DFT results

According to MACE-MPA-0+D3(BJ) (machine-learned potential), α-Sb₂Te₃ (applied [112̄0]–[0001] shear of +3.6%) has an energy relative to the unstrained cell of 3.329 meV/atom and a shear stress of 0.939 GPa.
According to HSE06+D3(BJ), HfZrPtSe6 [P3m1] (+3.38% shear strain between [11-20] and [1-100]) (remark: doubtful: the gap is so narrow that the bands may be crossed or inverted) has a calculated smallest direct gap of 0.985 eV.
According to DFT (LDA), cubic Fr₂I₆KY [No. 225] has an energy of formation of -1.76 eV/atom.
At the WC level, tetragonal IrPt₄ [No. 87] shows a density of states within about 0.4 eV of the Fermi level of 1.413 states/eV per atom.
At the WC level, tetragonal ordered Cs₀.₅Rb₁.₅Se [No. 115] shows an elastic Debye temperature of 128.6 K.
According to DFT (r2SCAN), cubic TeV₃ [No. 221] has a calculated band gap of 0.00 eV.
According to DFT (r2SCAN), rhombohedral Al₂HfPbSe₆ [No. 148] has a highest zone-centre vibration of the computed cell of 319.0 cm⁻¹.
At the TASK level, cubic ordered MgTe₀.₂₅Se₀.₇₅ [No. 221] (under biaxial strain of -2% in the (111) plane) shows a calculated smallest direct gap of 3.273 eV.
At the TM level, MgCo2B2 [I4/mmm] shows a volume of 9.5 Å³/atom.
At the AM05 level, rhombohedral AsGa₇N₂P₄ [No. 160] shows a calculated band gap of 0.00 eV.
According to revTPSS, cubic Cs₃IO [No. 221] has a mean electron mass of 0.33 m_e.
At the DFT (PBEsol) level, CrB-type BTa (+1.5% [001] uniaxial strain) shows a lowest optical phonon at the zone centre (negative if imaginary) of 168.8 cm⁻¹.